DFT results

amorphous In-Ga mixed oxide with a molar In-to-Ga ratio of 1:5, O atom (bonded to 2 Ga; 3.95 Å from the defect) at interstitial H (charge -1; as a hydroxyl; nearest metals Ga at 2.4 Å, Ga at 2.5 Å, Ga at 2.5 Å, Ga at 2.7 Å and Ga at 2.8 Å) by HSE06 on r²SCAN geometries (remark: such values missed their lab check; a learned potential made the glass; metals trap two of the electrons, and in HSE06 such forms are almost never as stable as charge +1) -> ¹⁷O quadrupole coupling C_Q (eQV_zz/h) -6.31 MHz
amorphous Ga-Zn mixed oxide with a molar Ga-to-Zn ratio of 5:1, O atom (bonded to 2 Ga; to 2 Ga and 1 Zn without the defect; 3.59 Å from the defect) at an O vacancy (charge 0; the missing O was bonded to 2 Ga and 1 Zn; nearest metals Ga at 1.4 Å, Ga at 1.6 Å, Zn at 2.3 Å, Ga at 2.8 Å and Ga at 3.2 Å) by LAK on r²SCAN geometries (remark: such values missed their lab check; a learned potential made the glass) -> ¹⁷O quadrupole coupling C_Q (eQV_zz/h) -4.44 MHz